Calculated properties

vdW-DF-cx gives InAg (Pmma, #51) (remark: doubtful: it includes the strain energy of another functional's geometry) a ΔH_mix from the P63/mmc end members Ag and In of 0.165 meV per atom.